Computed values

formula & case & theory & remark & result \\
\hline
interstitial O in a stack with an a-Al$_2$O$_3$ dielectric and Pt(111) top and bottom electrodes & d = 1.2 Å from the electrode's outermost plane, interface 1, 9.9×10¹³ cm^-2 & r2SCAN meta-GGA & one site in one model & Bader electrons gained by the electrode from the defect -1.02; shortest bond length of the O atom, to Al 1.88 Å; oxygen Bader charge -1.09 e \\
V_O in a TiN(001)/m-ZrO$_2$(010)/TiN(001) stack & site coordinated to 1 Ti and 2 Zr, 2.0 Å from the electrode's surface plane at interface 2, 9.2×10¹³ cm⁻² & HSE06 hybrid DFT & one site in one model & Bader electrons gained by the electrode from the defect 0.56 \\
an O vacancy in a stack of amorphous Al2O3 between Ru(0001) electrodes & 3.5 Å from the electrode's outer plane at interface 1, in the amorphous Al2O3, at a site bonded to 3 Al, 10.5×10¹³ per cm² & r2SCAN meta-GGA & one site in one model & Bader electrons gained by the electrode from the defect 1.15; shortest Al···Al distance across the vacancy site 3.09 Å \\
Nb on Al's site in a stack of amorphous Al$_2$O$_3$ between Mo(110) electrodes & interface 1, 2.4 Å from the electrode's outermost plane, site with 4 O neighbours, 8.9×10¹³ per cm² & r2SCAN meta-GGA & one site in one model; includes another atom's leaving its site & Bader electrons gained by the electrode from the defect 0.36; shortest bond length of the Nb atom, to O 1.88 Å; niobium Bader charge 2.02 e \\
B_i in the Mo(110)/a-SiO$_2$/Mo(110) stack with 1.8 excess O per nm² & d = 1.7 Å from the electrode's outermost plane, interface 1, 8.9×10¹³ cm^-2 & HSE06 hybrid DFT & one site in one model & Bader electrons gained by the electrode from the defect 0.62; boron Bader charge 1.22 e \\
an O vacancy in a stack of amorphous SiO2 between Ru(0001) electrodes with 1.1 more O per nm² & 1.8 Å from the electrode's outer plane at interface 2, at a site bonded to 2 Ru + 1 Si, 10.5×10¹³ per cm² & r2SCAN meta-GGA & one site in one model & Bader electrons gained by the electrode from the defect 0.54; minimum Si–Ru separation across the vacancy 2.57 Å \\
V_O in a monoclinic-HfO$_2$(010) stack between Pt(111) electrodes & site coordinated to 2 Hf and 1 Pt, 2.1 Å from the electrode's surface plane at interface 1, 9.4×10¹³ cm⁻² & r2SCAN meta-GGA & one site in one model & Bader electrons gained by the electrode from the defect 0.90; minimum Hf–Pt separation across the vacancy 2.96 Å \\
interstitial O in a stack of amorphous HfO2 between TaN(001) electrodes & 1.9 Å from the electrode's outer plane at interface 2, 8.0×10¹³ per cm² & HSE06 hybrid DFT & one site in one model & Bader electrons gained by the electrode from the defect -1.13; oxygen Bader charge -1.35 e \\